According to r²SCAN, a random substitutional alloy of NbP0.75V0.25O5 (Pnma, #62) has a mean nearest-neighbor V–O bond distance of 1.70 Å and a mean nearest-neighbor P–O bond distance of 1.53 Å.
According to r2SCAN+rVV10, a random substitutional alloy of CuAl0.65In0.35Te2 (I-42d, #122) has a mean nearest-neighbor In–Te bond distance of 2.79 Å and a mean nearest-neighbor Al–Te bond distance of 2.64 Å.
At the r²SCAN level, a random substitutional alloy of B0.077Ga0.923N (F-43m, #216) shows a mean nearest-neighbor Ga–N bond distance of 1.94 Å and a mean nearest-neighbor B–N bond distance of 1.66 Å.
According to r²SCAN, a random substitutional alloy of YTa0.9Nb0.1O4 (C2/c, #15) has a mean nearest-neighbor Nb–O bond distance of 1.89 Å and a mean nearest-neighbor Ta–O bond distance of 1.90 Å.